## tetragonal MnCr$_2$S$_4$ [I4$_1$/amd, #141], point defect $\mathrm{In_{Mn}}$, 1/4 substitution
PBE results
substitution energy: 0.63 eV

## trigonal Li$_3$LaPSb(11$\bar{2}$0) [P3m1, #156], film 8.9 angstroms in thickness
PBE results
electron affinity χ: 2.98 eV

## PbBrCl, sheet
PBEsol results
IP: 7.30 eV

## rhombohedral ordered Hg$_{0.5}$Zn$_{0.5}$Te(11$\bar{2}$0) [R3m, #160], film 6.7 angstroms in thickness
HSEsol results
computed E$_g$: 1.78 eV

## tetragonal Sr$_2$AgO$_4$(001) [I4/mmm, #139], film 18.7 angstroms in thickness
vdW-DF results
workfunction: 4.04 eV

## monoclinic LaYNb$_2$O$_8$ [C2, #5]
PBEsol results
a: 7.112 angstrom
cell parameter along the b axis: 11.15 angstrom
c: 5.107 angstrom
conventional unit cell angle β: 130.6 deg

## trigonal Rb$_2$SnF$_6$(10$\bar{1}$0) [P$\bar{3}$m1, #164], film 10.7 angstroms in thickness
PBEsol results
remark: doubtful: it includes the strain energy of another functional's geometry
surface energy: 0.23 J/m^2

## Sn2CGe [P-4m2], Sb substituting for Sn, 1 in 16
PBE results
electronic density of states near the Fermi level (within about 0.4 eV): 0.170 states/eV per atom

## hexagonal WSeTe [P6$_3$mc, #186], sheet, 1L
CHGNet 0.3.0+D3(BJ) (machine-learned potential) results
energy of cleavage: 0.61 J/m^2

## Fe [Fm-3m], (111) surface, 9.8 Å film
PBEsol results
remark: doubtful
average nearest-neighbor distance: 2.351 angstrom
extent of the slab's atomic coordinates along the surface normal: 7.732 angstrom
min. internuclear distance: 2.337 angstrom

## TiN, point defect $\mathrm{C_{N}}$, 1/16 substitution
PBEsol results
a: 4.211 angstrom
mean distance between the dopant and its 6 nearest neighbours: 2.091 angstrom
ΔV/V (per-atom volumes): 0.367 %

## chalcopyrite CuGaSe$_2$
PBE results
remark: doubtful: it includes the strain energy of another functional's geometry
E$_f$: -0.47 eV per atom
experiment: formation enthalpy -316.6 kJ/mol

## orthorhombic Pd$_4$Pt$_2$Ge$_3$ [Amm2, #38]
PET-OMat-S (machine-learned potential) results
B$_0$: 160 GPa

## orthorhombic BeCdSeS [Pmm2, #25], point defect $\mathrm{Cu_{i}}^{×}$, supercell size: 32 atoms, reference: pure elements
SevenNet-l3i5 (machine-learned potential) results
formation energy E$_f$: 0.90 eV

## orthorhombic In$_2$NP(110) [Pmc2$_1$, #26], film 10.0 angstroms in thickness
r2SCAN+D4 results
IP: 5.43 eV

## trigonal SbTe$_2$ [P$\bar{3}$m1, #164]
PBEsol results
a: 4.383 angstrom
c: 5.543 angstrom